Computed values

In the lab, Fe5Ge3 (B8_2, P63/mmc) shows a saturation moment per atom of 1 μB (0 K). Fe5Ge3 in Im-3m was studied in LDA (VWN), where its magnetic moment equals 0.47 μB per atom. A neutral Te-on-Y antisite (next to 3 Se and 3 Te) in Y8ZnTe4Se3 in R-3m (32-atom cell) was studied in r2SCAN meta-GGA, where its density of states within about 0.4 eV of the Fermi level equals 0.336 states/eV per atom. A neutral missing B atom (site 3 of 4) in B4 Ga1 P5 in R3m (cell size N_atoms = 40) was studied in r2SCAN meta-GGA, where its density of states within about 0.4 eV of the Fermi level equals 0.145 states/eV per atom. Re substituting for Mo in TiMo2AlC2 in P63/mmc (1 in 16) was studied in r2SCAN meta-GGA, where its lattice constant a equals 2.986 Å, its lattice constant c equals 18.72 Å, its mean distance from the doped site to its 3 nearest neighbours equals 2.089 Å and its change in volume per atom equals -0.239 %. C3 Cr2 Y2(0 1 0) in C2/m (6.7 Å slab) was studied in HSE06 hybrid DFT, where its theoretical band gap equals 0.00 eV. Within PET-MAD-S 1.6 (machine-learned potential), a neutral missing Al atom in TiAl3 (titanium trialuminide) in P6_3/mmc (supercell size: 48 atoms, chemical potential limit: Al-rich) is found to have a formation energy of 1.35 eV. Ta substituting for Hf (site 2 of 2) in Hf3Ti2N5 in I4/mmm (1 in 15) was studied in r2SCAN meta-GGA, where its lattice constant a equals 3.126 Å, its lattice constant c equals 22.20 Å, its mean distance from the doped site to its 6 nearest neighbours equals 2.222 Å and its change in volume per atom equals -0.380 %. Within HSE06 hybrid DFT, Rh2 Sn1(1 1 0) in Pnma (5.0 Å slab) is found to have a work function of 4.45 eV. Ag5 As2 Na1 S8 in Pm was studied in PET-OMAD-S (machine-learned potential), where its volume equals 22.4 Å³ per atom. Sr incorporated on the Cd sublattice in sphalerite-type cadmium telluride (substituted fraction x = 1/16) was studied in r2SCAN-L (remark: doubtful: it includes the strain energy of another functional's geometry), where its substitution energy equals -1.87 eV. Within PET-OMAD-S (machine-learned potential), Sn substituting for Mo in Ba2YMoO6 in Fm-3m (1 in 4) is found to have a substitution energy of 0.69 eV. Neutral Cu in an interstitial position in Ge5 Si5 Sn2 in P-4m2 (48-atom supercell, elemental reference states) was studied in r2SCAN+SOC (remark: doubtful: it includes the strain energy of another functional's geometry), where its formation energy equals 1.63 eV. Nb incorporated on the Zr sublattice (next to 12 Al and 4 Zr) in Al8 Y1 Zr3 in R3m (substituted fraction x = 1/12) was studied in DFT (PBEsol), where its density of states within about 0.4 eV of the Fermi level equals 0.414 states/eV per atom. Cu incorporated on the Rh sublattice in L12 TiRh3 (substituted fraction x = 1/24) was studied in r2SCAN-L (remark: doubtful: it includes the strain energy of another functional's geometry), where its substitution energy equals 0.47 eV. Ga1 Ni1 V1(11-20) in P-6m2 (10.1 Å slab) was studied in MS-PBEl, where its density of states within about 0.2 eV of the Fermi level equals 1.068 states/eV per atom. Ag4 Ca1 La1 Mg2 in R-3m was studied in HISS, where its density of states within about 0.4 eV of the Fermi level equals 0.461 states/eV per atom.